Computed values

Compound, Symmetry, Case, Theory, Remark, Result
La₂C, No. 164, -, HSE, doubtful: it includes the strain energy of another functional's geometry, E_f -0.20 eV/atom
Mg6Hf2ZrIn3, C2/m, at 6 GPa, MACE-MPA-0 (machine-learned potential), -, mean atomic volume 20.0 Å3/atom
Mg₂Sc₂Rh₃, No. 166, -, PET-MAD-S 1.6 (machine-learned potential), -, bulk modulus B 98 GPa
Ba5SrS2Se4, C2/m, -, BEEF-vdW, -, mean atomic volume 35.3 Å3/atom